Simulation summary

Calculations on the W_Hf defect near the amorphous HfO2/1L WSe2 interface (5.9 Å into the amorphous HfO2 from interface 1, at a site bonded to 7 O) with HSE06+D3(BJ) (remark: one site in one model; this method missed its lab check) yield an optical charge transition level from +2 to +1 with respect to the VBM of single-layer WSe2, positive upward of 1.27 eV, a reorganization energy in the final charge state, q = +2 → +1 of 0.99 eV and a configuration-coordinate difference ΔQ between the +2 and +1 charge states of 3.1 amu^½ Å.
Calculations on oxygen-vacancy–hydrogen complex near the interface of an amorphous La2O3 film on amorphous SiO2 (0.3 Å into the amorphous SiO2 from interface 1) with DFT (r2SCAN) (remark: one site in one model; the passivant doesn't stay bonded at the defect; includes a wider rearrangement of the stack; an unsure charge correction; its depth differs with its charge; not checked against measurements) yield a binding energy with respect to atomic H (positive = exothermic binding) at EF = EV of amorphous La2O3 of 3.79 eV.
With rev-vdW-DF2//r²SCAN+rVV10, we obtain for the reaction SiF4(g) → SiF3* + F* (dissociative adsorption) at the two atoms of one dimer (bare Ge and bare Ge) on Ge(001)-(2×1) with all other surface sites capped by H (2.56 nm² cell) (remark: r2SCAN+rVV10 missed its lab check on barriers) an energy barrier measured from the adsorbed state of 0.72 eV, a transition-state energy relative to the separated reactants of 0.51 eV, a reverse reaction barrier of 0.89 eV and a ΔE‡_overall, largest rise from any state to a subsequent one of 0.72 eV.
With ωB97M-V//ωB97X-D3(BJ), we obtain for an intermediate of the gas-phase ligand exchange Ir(acac)(cod) + Al(CH3)3 → Ir(CH3)(cod) + Al(acac)(CH3)2 (singlet, with both the old and the new bonds; acac: acetylacetonate, cod: 1,5-cyclooctadiene) (remark: not checked against measurements) an enthalpy relative to the separated reactants at 298 K of -91.6 kJ/mol.
With DFT (r2SCAN), we obtain for S in an interstitial position (S(i)) in CW (space group P-6m2, #187) (another low site, S takes a site of C and pushes that atom out, S next to 6 W and 9 C, host C displaced off the lattice sites, 0.05 Å from the nearest ideal C site) a S vibrational energy ħω (lowest of three modes, frozen host lattice) of 58 meV, a S LVM energy (middle of 3 modes, fixed host) of 58 meV and a ħω_max of the three S modes (fixed host) of 61 meV.
With DD-RSH-CAM, we obtain for Er incorporated on the Cd sublattice (Er(Cd)) in hexagonal CdSe a nearest-neighbour distance dNN of Er (neighbour: Se), charge +1 of 2.71 angstrom and a Δr(Er) from the lattice site, q = +1 of 0.05 angstrom.
With transition-state theory on HSE06-D3(BJ)//r²SCAN+rVV10, we obtain for the reaction Si-H* + InMe3 → Si-InMe2* + CH4 (ligand exchange on a hydrogen-ended surface) on (2×1)-reconstructed Si0.5Ge0.5(100) surface with each dimer atom capped by a single hydrogen atom (1.22 nm² cell) (remark: not checked against measurements; one random arrangement of the alloy) a log10 of the reaction rate per free site in s⁻¹ from the gas at 1 Torr and 100 °C of -6.5, a log10 of the reaction rate per free site in s⁻¹ from the gas at 1 Torr and 200 °C of -5.1, a log10 of the reaction rate per free site in s⁻¹ from the gas at 1 Torr and 300 °C of -4.2, a log10 of the reaction rate per free site in s⁻¹ from the gas at 1 Torr and 400 °C of -3.6, a common logarithm of the rate constant in s⁻¹ for the adsorbed reactant to cross the barrier at 100 °C of -1.8 and a common logarithm of the rate constant in s⁻¹ for the adsorbed reactant to cross the barrier at 200 °C of 1.2.
Calculations on the reaction Ir(acac)3(g) + 3 chd(g) → Ir(s) + 7/2 C6H6(g) + 6 CH3CHO(g) (acac: acetylacetonate, chd: 1,3-cyclohexadiene) with optB88-vdW//rev-vdW-DF2 (remark: this method missed its lab check, putting depositions too far uphill) yield an electronic energy change of the reaction, ΔE of 0.72 eV, a free energy of reaction, ΔGr, at 200 °C and a partial pressure of 1 bar for each gas of -4.26 eV, a free energy of reaction, ΔGr, at 300 °C and a partial pressure of 1 bar for each gas of -5.18 eV and a free energy of reaction, ΔGr, at 400 °C and a partial pressure of 1 bar for each gas of -6.10 eV.